Computed values

- monoclinic tantalum palladium telluride Ta4Pd3Te16 (C2/m): r2SCAN+rVV10 magnetization M 0.00 μB/atom